Simulation summary

Ga3Al2P2As3 in R3m, No. 160 was studied in DFT (LDA), where its V/N equals 21 A^3/atom.

Li2TaNbO6 in R3 was studied in DFT-r2SCAN, where its V/N equals 11 A^3/atom.

La4FeCuO8 in Cmmm, No. 65 (+1.6% (010) biaxial strain) was studied in DFT-PBEsol, where its V/N equals 14 A^3/atom.

Within DFT-r2SCAN, PdAl in Pnma, No. 62 is found to have a V/N of 14 A^3/atom.